Simulation summary

Within DFT-PBE, Pt2GeSi (space group Pm) is found to have an avg. 1NN shell distance (Pt site) of 2.704 Å.